Relaxed structures from a DFT study of Si on Ga's site next to a vacancy of Ga in GaP (F-43m)

They can include metastable forms, forms that only their symmetry keeps from distorting, and reference structures, such as a clean host or a free molecule. Many lattices were held, and may come from another functional. Learned potentials proposed many of the starting structures, and made any amorphous part.

A supercell with the defect (30 Ga, 32 P and 1 Si atoms, charge -2), relaxed in r2SCAN:
63
Lattice="0 0 10.9039 0 10.9039 0 -10.9039 0 0" pbc="T T T"
Ga -5.432 0 0.016
Ga -8.176 2.736 0.002
Ga -2.645 2.77 0.044
Ga -0.054 5.385 0.046
Ga -8.176 8.172 0.016
Ga -0.008 10.901 0.006
Ga -5.365 5.526 0.074
Ga -2.791 8.103 0.076
P -9.539 1.363 1.364
P -4.081 1.4 1.379
P -6.796 4.099 1.353
P -1.481 4.201 1.441
P -9.551 6.815 1.375
P -6.791 9.513 1.39
P -1.362 9.525 1.365
P -3.919 6.653 1.511
Ga -0.069 2.795 2.627
Ga -2.724 0.005 2.721
Ga -8.178 5.431 2.723
Ga -5.339 8.092 2.656
Ga -8.171 10.9 2.712
Ga -5.432 2.795 2.786
Ga -0.052 8.132 2.793
P -1.475 6.717 3.954
P -6.812 1.364 4.08
P -1.384 1.411 4.074
P -9.578 4.101 4.072
P -4.093 4.256 4.066
P -6.753 6.763 4.136
P -9.529 9.541 4.082
P -4.082 9.526 4.084
Ga -5.439 0 5.436
Ga -0.022 0.018 5.43
Ga -8.191 2.75 5.404
Ga -2.801 2.804 5.414
Si -5.435 5.389 5.434
Ga -0.068 5.546 5.376
Ga -2.657 8.117 5.361
Ga -8.174 8.172 5.466
P -9.534 1.378 6.803
P -4.077 1.362 6.809
P -6.795 4.135 6.791
P -1.359 4.105 6.786
P -9.55 6.815 6.812
P -4.13 6.762 6.757
P -6.805 9.545 6.815
P -1.379 9.53 6.803
Ga -8.181 0.008 8.176
Ga -5.417 2.738 8.179
Ga -0.012 2.74 8.164
Ga -2.726 5.427 8.178
Ga -8.183 5.488 8.188
Ga -5.465 8.163 8.18
Ga -0.016 8.177 8.179
Ga -2.729 10.892 8.177
P -6.804 1.37 9.537
P -1.362 1.355 9.528
P -9.534 4.094 9.529
P -1.374 6.814 9.547
P -9.538 9.538 9.543
P -4.073 9.515 9.548
P -4.08 4.086 9.566
P -6.799 6.801 9.565

A supercell with the defect (30 Ga, 32 P and 1 Si atoms, charge -2), relaxed in HSE06:
63
Lattice="0 0 10.9039 0 10.9039 0 -10.9039 0 0" pbc="T T T"
Ga -5.433 0 0.017
Ga -8.176 2.735 0.003
Ga -2.644 2.772 0.046
Ga -0.056 5.384 0.048
Ga -8.175 8.171 0.015
Ga -0.008 10.9 0.007
Ga -5.364 5.528 0.077
Ga -2.792 8.1 0.078
P -9.54 1.364 1.365
P -4.083 1.402 1.38
P -6.797 4.1 1.353
P -1.487 4.207 1.448
P -9.551 6.815 1.375
P -6.792 9.513 1.389
P -1.363 9.526 1.365
P -3.915 6.648 1.516
Ga -0.07 2.797 2.628
Ga -2.724 0.006 2.722
Ga -8.178 5.431 2.724
Ga -5.338 8.09 2.655
Ga -8.171 10.9 2.713
Ga -5.43 2.8 2.79
Ga -0.054 8.129 2.794
P -1.481 6.709 3.948
P -6.81 1.365 4.079
P -1.384 1.412 4.076
P -9.577 4.101 4.073
P -4.09 4.266 4.065
P -6.751 6.762 4.138
P -9.531 9.539 4.082
P -4.083 9.526 4.084
Ga -5.438 0 5.437
Ga -0.021 0.016 5.432
Ga -8.189 2.749 5.404
Ga -2.801 2.808 5.414
Si -5.436 5.39 5.433
Ga -0.069 5.545 5.375
Ga -2.657 8.111 5.357
Ga -8.173 8.171 5.465
P -9.533 1.378 6.804
P -4.078 1.363 6.808
P -6.792 4.137 6.787
P -1.358 4.105 6.787
P -9.551 6.814 6.81
P -4.134 6.76 6.754
P -6.806 9.545 6.814
P -1.381 9.528 6.801
Ga -8.18 0.006 8.176
Ga -5.418 2.739 8.179
Ga -0.01 2.74 8.166
Ga -2.727 5.427 8.178
Ga -8.181 5.487 8.186
Ga -5.463 8.163 8.179
Ga -0.015 8.176 8.178
Ga -2.728 10.893 8.177
P -6.805 1.371 9.536
P -1.362 1.356 9.529
P -9.534 4.095 9.529
P -1.375 6.815 9.545
P -9.538 9.538 9.542
P -4.073 9.516 9.547
P -4.081 4.087 9.565
P -6.799 6.802 9.564

A supercell with the defect (30 Ga, 32 P and 1 Si atoms, charge -2), relaxed in PBEsol:
63
Lattice="0 0 10.9039 0 10.9039 0 -10.9039 0 0" pbc="T T T"
Ga -8.176 2.736 0.001
Ga -2.644 2.773 0.046
Ga -0.057 5.384 0.049
Ga -8.173 8.171 0.015
Ga -5.431 10.901 0.018
Ga -0.008 10.902 0.005
Ga -5.351 5.529 0.09
Ga -2.789 8.089 0.09
P -9.542 1.367 1.365
P -4.081 1.402 1.38
P -6.795 4.1 1.353
P -9.553 6.816 1.374
P -6.784 9.506 1.394
P -1.362 9.525 1.365
P -1.51 4.231 1.458
P -3.873 6.61 1.556
Ga -0.077 2.804 2.62
Ga -2.724 0.006 2.722
Ga -8.179 5.433 2.723
Ga -5.325 8.08 2.654
Ga -8.17 10.899 2.711
Ga -5.43 2.799 2.789
Ga -0.056 8.128 2.794
P -1.508 6.698 3.92
P -4.074 4.284 4.036
P -6.811 1.365 4.079
P -1.385 1.417 4.071
P -9.585 4.106 4.069
P -6.755 6.769 4.132
P -9.534 9.54 4.081
P -4.083 9.526 4.084
Ga -5.44 0 5.437
Ga -0.023 0.02 5.43
Ga -8.194 2.752 5.4
Ga -2.807 2.812 5.406
Si -5.435 5.389 5.431
Ga -0.08 5.554 5.364
Ga -2.658 8.112 5.356
Ga -8.175 8.174 5.464
P -9.534 1.379 6.802
P -4.076 1.364 6.806
P -6.798 4.131 6.793
P -1.361 4.108 6.78
P -9.555 6.813 6.806
P -4.127 6.766 6.759
P -6.805 9.544 6.817
P -1.379 9.527 6.799
Ga -8.181 0.008 8.176
Ga -5.418 2.737 8.179
Ga -0.013 2.742 8.161
Ga -2.726 5.428 8.179
Ga -8.183 5.49 8.188
Ga -5.464 8.162 8.183
Ga -0.013 8.177 8.177
Ga -2.729 10.889 8.178
P -6.803 1.369 9.538
P -1.363 1.358 9.529
P -9.538 4.096 9.531
P -1.373 6.815 9.547
P -9.537 9.538 9.543
P -4.081 4.087 9.568
P -6.791 6.796 9.574
P -4.067 9.506 9.557

A supercell with the defect (30 Ga, 32 P and 1 Si atoms, charge -2), relaxed in RPBE:
63
Lattice="0 0 10.9039 0 10.9039 0 -10.9039 0 0" pbc="T T T"
Ga -8.176 2.736 0
Ga -8.174 8.171 0.015
Ga -5.432 10.902 0.018
Ga -0.008 10.902 0.005
Ga -2.642 2.781 0.053
Ga -0.064 5.382 0.056
Ga -5.346 5.533 0.094
Ga -2.793 8.084 0.094
P -9.543 1.368 1.365
P -4.083 1.404 1.38
P -6.795 4.101 1.351
P -9.553 6.816 1.375
P -6.781 9.502 1.395
P -1.362 9.524 1.364
P -1.525 4.245 1.477
P -3.86 6.595 1.569
Ga -0.081 2.809 2.618
Ga -2.724 0.006 2.721
Ga -8.176 5.434 2.724
Ga -5.319 8.073 2.653
Ga -8.171 10.897 2.711
Ga -5.425 2.807 2.792
Ga -0.064 8.122 2.796
P -1.523 6.681 3.907
P -4.068 4.301 4.033
P -6.808 1.366 4.078
P -1.384 1.418 4.072
P -9.585 4.106 4.07
P -6.747 6.763 4.139
P -9.537 9.535 4.082
P -4.083 9.525 4.085
Ga -5.439 0 5.437
Ga -0.023 0.02 5.43
Ga -8.192 2.754 5.398
Ga -2.809 2.818 5.4
Si -5.431 5.389 5.429
Ga -0.084 5.555 5.359
Ga -2.656 8.105 5.351
Ga -8.172 8.172 5.463
P -9.532 1.381 6.802
P -4.075 1.366 6.804
P -6.79 4.136 6.784
P -1.359 4.108 6.779
P -9.556 6.812 6.803
P -4.133 6.761 6.752
P -6.805 9.545 6.816
P -1.38 9.524 6.797
Ga -8.181 0.008 8.174
Ga -5.418 2.739 8.178
Ga -0.013 2.743 8.162
Ga -2.727 5.428 8.177
Ga -8.182 5.49 8.186
Ga -5.463 8.161 8.181
Ga -0.014 8.177 8.178
Ga -2.73 10.89 8.179
P -6.803 1.369 9.536
P -1.363 1.361 9.532
P -9.539 4.097 9.533
P -1.374 6.815 9.547
P -9.537 9.538 9.543
P -4.082 4.087 9.568
P -6.79 6.797 9.574
P -4.068 9.504 9.558
